DFT results

- NiAl (CsCl structure) Σ3 (111)[1-10] STGB containing Zn substituted for Al, 7.04 solute atoms per nm²: r²SCAN (remark: the solute's site lies off the boundary plane) nearest-neighbour Zn–Ni spacing (minimum) 2.36 Å, nearest-neighbour Zn–Al spacing (minimum) 2.81 Å, net atomic charge of the Zn solute from Bader analysis 0.14 e, extra boundary-normal displacement of the grains compared with the clean boundary (positive = expansion) 0.00 Å